Simulation summary

With HISS, we obtain for MgLaSn (I4/mmm) (remark: doubtful: the average over energy may be far from the value at the Fermi level itself, and can even change the other way) a N(E) within ~0.2 eV of EF of 0.400 states/eV per atom. With r2SCAN, we obtain for PtIr₂Cu₃ (P6̄m2) ((0001) in-plane biaxial strain of +1.5%) a N(E) within ~0.2 eV of EF of 1.116 states/eV per atom, a strain-induced change in total energy of 8.936 meV atom⁻¹ and an average in-plane normal stress (+ tensile, − compressive) of 6.644 GPa.